Computed values

| Compound | Case | Theory | Remark | Ru 3d5/2 core-level shift with respect to the substrate line [eV] |
|---|---|---|---|---|
| clean RuAl(110) surface | surface Ru atom (bonded to 6 Al and 4 Ru, and to C of the adsorbate; 0.1 Å above the adsorbate-free surface's top heavy atom; one of 2 alike) beside reacted Cr(CO)6 (split into C5CrO5 (on Al and Ru) and CO (on Al and Ru)), adsorbate coverage of 1.00 per nm² | PBEsol ΔSCF on r²SCAN+rVV10 geometries | its lab check passed, but had no case like this; other products may be lower | 0.04 |